Calculated properties

With r2SCAN, we obtain for a Si dangling bond (backed by three Si, a centre of the Pb family) with P in place of the Si near the interface of SiO2 on Si0.75Ge0.25(110) coherently strained to Si (d_int = 0.8 Å (in Si0.75Ge0.25, from interface #2)) (remark: one site in one model; shallow levels aren't counted) a q (E_VBM ≤ EF ≤ E_CBM, Si0.75Ge0.25) of 0.00 e.

Calculations on N on Si's site with added H near the interface of pseudomorphic Si0.75Ge0.25 on Si(001) (3.1 Å into the Si0.75Ge0.25 from interface 1) with r2SCAN (remark: one site in one model; shallow levels aren't counted) yield a q (E_VBM ≤ EF ≤ E_CBM, Si0.75Ge0.25) of 0.00 e.